Cl_i in amorphous InGaZnO4 with a low mass density of 5.24 g/cm³, mean of the values at the individual sites / HISS + transition-state theory with r2SCAN prefactors (remark: a learned potential made the glass; not checked against measurements; a lower hop is often missed; one hop doesn't show how mobile it is; leaves out hops that are too fast for the theory, which lowers the mean) / log10 of the lowest-barrier hop's rate per second (charge -1, Cl moves to another place, at 100 °C): 1.9 / log10 of the lowest-barrier hop's rate per second (charge -1, Cl moves to another place, at 250 °C): 4.9 / log10 of the lowest-barrier hop's rate per second (charge -1, Cl moves to another place, at 400 °C): 6.7